Ca:HfO2 in the antipolar Pbca phase, 3.12 cation% Ca, with compensating V_O on 1.56% of O sites, polar-phase (111) in-plane lattice, ε∥ = +1%, this phase in its lowest-energy epitaxial orientation, single quasirandom Hf31CaO63 supercell
functional: DFT (LDA)
remark: not checked against measurements
short lattice constant of the pseudocubic cell: 4.987 Å
intermediate axis length of the pseudocubic unit cell: 5.037 Å
length of the longest pseudocubic cell edge: 5.208 Å

monoclinic (P21/c) ZrO2 with Mo on 6.25% of the cation sites and compensating vacancies on 3.12% of the cation sites, stress-free, one quasi-random Zr29Mo2O64 cell
functional: DFT (LDA)
remark: not checked against measurements
short lattice constant of the pseudocubic cell: 5.073 Å
intermediate axis length of the pseudocubic unit cell: 5.173 Å
length of the longest pseudocubic cell edge: 5.205 Å

P21/c monoclinic phase of Hf0.5Zr0.5O2 with Co dopants at 6.25% of cation sites and charge-neutralizing O vacancies at 3.12% of sites, 0 GPa, Hf15Zr15Co2O62 quasirandom supercell, single configuration
functional: hybrid DFT (HSE06)
remark: not checked against measurements
short lattice constant of the pseudocubic cell: 5.145 Å
intermediate axis length of the pseudocubic unit cell: 5.173 Å
length of the longest pseudocubic cell edge: 5.306 Å

tetragonal P42/nmc HfO2, epitaxial constraint: polar phase (011), biaxial strain +3%, orientation chosen by lowest energy for this phase
functional: DFT (PBEsol)
remark: not checked against measurements; the tetragonal cell is distorted, and is tetragonal only on average
short lattice constant of the pseudocubic cell: 5.031 Å
intermediate axis length of the pseudocubic unit cell: 5.031 Å
length of the longest pseudocubic cell edge: 5.385 Å

vacancy-compensated Pbcn-HfO2 containing 3.12 at.% Al and 3.12 at.% Gd on a cation basis with 1.56% of its O sites empty, 0 GPa, Hf30AlGdO63 quasirandom supercell, single configuration
functional: DFT (PBEsol)
remark: not checked against measurements
short lattice constant of the pseudocubic cell: 4.949 Å
intermediate axis length of the pseudocubic unit cell: 5.177 Å
length of the longest pseudocubic cell edge: 5.637 Å

gadolinium-doped tetragonal Hf0.5Zr0.5O2 (space group P42/nmc) with Gd on 6.25% of its cation sites and compensating vacancies on 1.56% of its O sites, polar-phase (001) in-plane lattice, ε∥ = 0%, this phase in its lowest-energy epitaxial orientation, single quasirandom Hf15Zr15Gd2O63 supercell
functional: DFT (PBEsol)
remark: not checked against measurements
short lattice constant of the pseudocubic cell: 5.053 Å
intermediate axis length of the pseudocubic unit cell: 5.094 Å
length of the longest pseudocubic cell edge: 5.259 Å

antipolar Pbca phase of Hf0.5Zr0.5O2 with 12.5% C substitution on the cation sublattice, 0 GPa, Hf14Zr14C4O64 quasirandom supercell, single configuration
functional: DFT (LDA)
remark: not checked against measurements
short lattice constant of the pseudocubic cell: 4.975 Å
intermediate axis length of the pseudocubic unit cell: 5.047 Å
length of the longest pseudocubic cell edge: 5.192 Å

tetragonal (P42/nmc) ZrO2 with Y on 3.12% of the cation sites and V on 3.12% of the cation sites, stress-free, one quasi-random Zr30YVO64 cell
functional: r2SCAN+rVV10
remark: not checked against measurements
short lattice constant of the pseudocubic cell: 5.087 Å
intermediate axis length of the pseudocubic unit cell: 5.093 Å
length of the longest pseudocubic cell edge: 5.198 Å

Ce-doped orthorhombic Pbcn HfO2 with 9.38% of cation sites doped, 0 GPa, Hf29Ce3O64 quasirandom supercell, single configuration
functional: DFT (PBEsol)
short lattice constant of the pseudocubic cell: 4.964 Å
intermediate axis length of the pseudocubic unit cell: 5.220 Å
length of the longest pseudocubic cell edge: 5.693 Å

m-Hf0.5Zr0.5O2 (space group P21/c) with uncompensated oxygen vacancies at 3.12% of oxygen sites, polar-phase (111) in-plane lattice, ε∥ = 0%, this phase in its lowest-energy epitaxial orientation, single quasirandom Hf16Zr16O62 supercell
functional: r2SCAN+rVV10
remark: not checked against measurements; the monoclinic phase is strongly distorted
short lattice constant of the pseudocubic cell: 5.076 Å
intermediate axis length of the pseudocubic unit cell: 5.177 Å
length of the longest pseudocubic cell edge: 5.374 Å

manganese-doped tetragonal HfO2 (space group P42/nmc) with Mn on 3.12% of its cation sites and compensating vacancies on 1.56% of its O sites, 0 GPa, Hf31MnO63 quasirandom supercell, single configuration
functional: r2SCAN+rVV10
remark: not checked against measurements
short lattice constant of the pseudocubic cell: 5.055 Å
intermediate axis length of the pseudocubic unit cell: 5.057 Å
length of the longest pseudocubic cell edge: 5.166 Å

tetragonal (P42/nmc) HfO2 with V on 12.5% of the cation sites and N on 6.25% of the anion sites, stress-free, one quasi-random Hf28V4O60N4 cell
functional: DFT (PBEsol)
remark: not checked against measurements; the tetragonal cell is distorted, and is tetragonal only on average
short lattice constant of the pseudocubic cell: 5.026 Å
intermediate axis length of the pseudocubic unit cell: 5.026 Å
length of the longest pseudocubic cell edge: 5.226 Å

antipolar Pbca phase of HfO2 with 6.25% Ce substitution on the cation sublattice, polar-phase (111) in-plane lattice, ε∥ = -3%, this phase in its lowest-energy epitaxial orientation, single quasirandom Hf30Ce2O64 supercell
functional: DFT (r2SCAN)
remark: not checked against measurements
short lattice constant of the pseudocubic cell: 4.990 Å
intermediate axis length of the pseudocubic unit cell: 5.036 Å
length of the longest pseudocubic cell edge: 5.191 Å

La,Ta co-doped antipolar orthorhombic Pbca HfO2 with 12.5% La and 12.5% Ta on the cation sites, 0 GPa, Hf24La4Ta4O64 quasirandom supercell, single configuration
functional: DFT (LDA)
remark: not checked against measurements
short lattice constant of the pseudocubic cell: 5.021 Å
intermediate axis length of the pseudocubic unit cell: 5.067 Å
length of the longest pseudocubic cell edge: 5.214 Å

P21/c HfO2 with 6.25% of the cations replaced by Te, 0 GPa, Hf30Te2O64 quasirandom supercell, single configuration
functional: hybrid DFT (HSE06)
remark: not checked against measurements
short lattice constant of the pseudocubic cell: 5.148 Å
intermediate axis length of the pseudocubic unit cell: 5.180 Å
length of the longest pseudocubic cell edge: 5.330 Å

ytterbium-doped tetragonal HfO2 (space group P42/nmc) with Yb on 12.5% of its cation sites and compensating vacancies on 3.12% of its O sites, 0 GPa, Hf28Yb4O62 quasirandom supercell, single configuration
functional: DFT (LDA)
remark: not checked against measurements; the tetragonal cell is distorted, and is tetragonal only on average
short lattice constant of the pseudocubic cell: 5.041 Å
intermediate axis length of the pseudocubic unit cell: 5.051 Å
length of the longest pseudocubic cell edge: 5.060 Å

P21/c ZrO2 with 6.25% of the cations replaced by Ti, polar-phase (111) in-plane lattice, ε∥ = +1%, this phase in its lowest-energy epitaxial orientation, single quasirandom Zr30Ti2O64 supercell
functional: DFT (r2SCAN)
remark: not checked against measurements
short lattice constant of the pseudocubic cell: 4.947 Å
intermediate axis length of the pseudocubic unit cell: 5.118 Å
length of the longest pseudocubic cell edge: 5.311 Å

monoclinic (P21/c) HfO2 with Al on 6.25% and Si on 3.12% of cation sites and compensating vacancies on 1.56% of O sites, 0 GPa, Hf29Al2SiO63 quasirandom supercell, single configuration
functional: DFT (r2SCAN)
remark: not checked against measurements
short lattice constant of the pseudocubic cell: 5.104 Å
intermediate axis length of the pseudocubic unit cell: 5.117 Å
length of the longest pseudocubic cell edge: 5.318 Å

monoclinic (P21/c) ZrO2 with Y on 6.25% of the cation sites and compensating vacancies on 1.56% of the O sites, clamped to the polar phase's (111) plane at +1% biaxial strain, in its own lowest orientation, one quasi-random Zr30Y2O63 cell
functional: DFT (PBEsol)
remark: not checked against measurements
short lattice constant of the pseudocubic cell: 4.968 Å
intermediate axis length of the pseudocubic unit cell: 5.111 Å
length of the longest pseudocubic cell edge: 5.315 Å

monoclinic (P21/c) Hf0.25Zr0.75O2 with Ce on 3.12% of the cation sites, stress-free, one quasi-random Zr24Hf7CeO64 cell
functional: DFT (LDA)
short lattice constant of the pseudocubic cell: 5.091 Å
intermediate axis length of the pseudocubic unit cell: 5.183 Å
length of the longest pseudocubic cell edge: 5.244 Å

scandium-doped tetragonal Hf0.5Zr0.5O2 (space group P42/nmc) with Sc on 6.25% of its cation sites and compensating vacancies on 1.56% of its O sites, polar-phase (111) in-plane lattice, ε∥ = -2%, this phase in its lowest-energy epitaxial orientation, single quasirandom Hf15Zr15Sc2O63 supercell
functional: DFT (r2SCAN)
remark: not checked against measurements; the tetragonal cell is distorted, and is tetragonal only on average
short lattice constant of the pseudocubic cell: 5.094 Å
intermediate axis length of the pseudocubic unit cell: 5.098 Å
length of the longest pseudocubic cell edge: 5.241 Å

monoclinic (P21/c) ZrO2 with Pb on 9.38% of the cation sites and compensating vacancies on 4.69% of the O sites, stress-free, one quasi-random Zr29Pb3O61 cell
functional: DFT (r2SCAN)
remark: not checked against measurements
short lattice constant of the pseudocubic cell: 5.117 Å
intermediate axis length of the pseudocubic unit cell: 5.281 Å
length of the longest pseudocubic cell edge: 5.338 Å

P21/c monoclinic phase of HfO2 with Zn dopants at 9.38% of cation sites and charge-neutralizing O vacancies at 4.69% of sites, 0 GPa, Hf29Zn3O61 quasirandom supercell, single configuration
functional: DFT (LDA)
remark: not checked against measurements
short lattice constant of the pseudocubic cell: 5.067 Å
intermediate axis length of the pseudocubic unit cell: 5.087 Å
length of the longest pseudocubic cell edge: 5.225 Å

P21/c monoclinic phase of Hf0.5Zr0.5O2 with Al dopants at 12.5% of cation sites and charge-neutralizing O vacancies at 3.12% of sites, polar-phase (001) in-plane lattice, ε∥ = 0%, this phase in its lowest-energy epitaxial orientation, single quasirandom Hf14Zr14Al4O62 supercell
functional: r2SCAN+rVV10
remark: not checked against measurements
short lattice constant of the pseudocubic cell: 4.997 Å
intermediate axis length of the pseudocubic unit cell: 5.223 Å
length of the longest pseudocubic cell edge: 5.228 Å